DFT results

| Formula | Symmetry | System | Theory | Remark | Result |
|---|---|---|---|---|---|
| Ba3SiO5 (tribarium silicate) | I4/mcm | Nb at the Si position (Nb(Si)), 1 in every 4 substituted | r²SCAN | - | net spin magnetisation per cell 1 μB |
| Sn5SSe4 | C2/m | (100) slab, thickness t = 18.1 Å | GGA-PBEsol | doubtful: the cells may differ in a second way, such as a distortion that only some of them made, so their differences needn't come from the stated change | workfunction 4.4 eV |
| CoNi2Al4 | R-3m | - | SCAN+rVV10 | doubtful: it includes the strain energy of another functional's geometry | heat of formation -0.7 eV/atom |
| Ca2La2Ru | P4/mmm | neutral C interstitial, 30-atom cell, from the pure elements | WC | doubtful: it includes the strain energy of another functional's geometry | energy of formation -0.1 eV |
| intermetallic Ti3RuCu2 | P4/mmm | neutral vacancy on the Ru sublattice (V(Ru)), 24-atom cell, chemical potentials of the pure elements | GGA-PBEsol | - | energy of formation 2.7 eV |
| VIr2Zn | P4/mmm | - | r²SCAN | - | heat of formation -0.5 eV/atom |
| YPd7Si2 | I4/mmm | - | HSE | - | average DOS within approximately ±0.2 eV of the Fermi level 0.236 states/eV per atom |
| titanium platinum germanide Ti2Pt9Ge | P4/mmm | Cu at the Pt position (Cu(Pt)) (site 1 of 4), 1 in every 18 substituted | r2SCAN+rVV10 | - | substitution energy E_sub 0.3 eV |
| indium gallium selenide InGaSe2 | Imm2 | - | rev-vdW-DF2 | - | computed energy gap 0.3 eV |
| strontium molybdenum aluminum oxide Sr2MoAlO6 | Fm-3m | Nb at the Mo position (Nb(Mo)), 1 in every 4 substituted | r²SCAN | - | a 7.751 angstrom; average bond length at the dopant site (6 nearest neighbors) 1.982 angstrom; ΔV_atom/V_atom 0.620 % |
| PtN2 | Pa-3 | (001) surface, 7.2 Å film | HLE17 | - | E_vac − E_VBM 6.3 eV |
| Al2PAs | R-3m | (11-20) slab, thickness t = 5.4 Å | SCAN+rVV10 | - | workfunction 4.7 eV |
| scheelite gadolinium niobate | - | (001) slab, thickness t = 11.0 Å | HSEsol | - | E_vac − E_VBM 8.2 eV |
| calcium platinum arsenide Ca2PtAs2 | - | (001)-cut slab, ≈10-Å-thick layer with the outermost As substituted by Sb, indices in the ordered crystal's lattice basis | GGA-PBEsol | - | average DOS within approximately ±0.2 eV of the Fermi level 0.501 states/eV per atom |
| Au3La3AsP2H3 | R3 | - | HSE | - | computed energy gap 0.6 eV |
| Ti2Sn | Pnma | - | TASK | - | average DOS within approximately ±0.4 eV of the Fermi level 0.854 states/eV per atom |
| intermetallic Ca2RuZn6 | P-3m1 | (0001) slab, thickness t = 5.8 Å | HISS | - | workfunction 3.7 eV |
| intermetallic LaZrCu | Cmcm | (001) slab, thickness t = 9.9 Å | SOGGA | - | workfunction 3.3 eV |
| hafnium cobalt phosphide Hf4CoP | P4/mcc | (101) slab, thickness t = 8.1 Å | GGA-PBEsol | - | surface formation energy 2.1 J m⁻² |
| Si6CGe5 | C2 | Al at the Si position (Al(Si)) (site 2 of 3), 1 in every 24 substituted | r²SCAN | - | a 11.91 angstrom; b-axis lattice constant 5.352 angstrom; unit cell dimension c 7.554 angstrom; average nearest-neighbor distance at the doped site 2.070 angstrom; ΔV_atom/V_atom 0.411 % |
| CeCo2Ge2 | I4/mmm | (100) surface, 4.0 Å film | PBEsol+SOC | - | maximum local spin moment 0.000 μB |
| strontium palladium gold arsenide SrPdAuAs2 | - | (100)-cut slab, ≈9-Å-thick layer with the outermost Au substituted by Ag, indices in the ordered crystal's lattice basis | HISS+SOC | - | workfunction 4.1 eV |
| intermetallic MoRu2Al | - | (110)-cut slab, approximately 8 Å thick, with Pt on the outermost Ru sites | HSE | - | average DOS within approximately ±0.2 eV of the Fermi level 0.440 states/eV per atom |
| L12 Ni3Mn | - | Sc at the Ni position (Sc(Ni)), 1 in every 24 substituted | r²SCAN | - | substitution energy E_sub 0.1 eV |